Simulation summary

At the RPBE+D3 level, 1T-SnSe2 (P-3m1) shows a calculated smallest direct gap of 0.931 eV. Measurements on SnSe2 (P-3m1) find a smallest direct gap of 1.62 eV (CdI2 type (C6), direct transition, optical absorption).

At the r²SCAN level, a (111)-oriented surface of vacancy-ordered double perovskite Cl$_{6}$PdRb$_{2}$ (d$_{slab}$ = 11.4 Å) shows a mean NN distance of 2.580 angstrom, a geometric slab thickness excluding atomic radii of 8.443 angstrom and a shortest interatomic distance d$_{min}$ of 2.329 angstrom.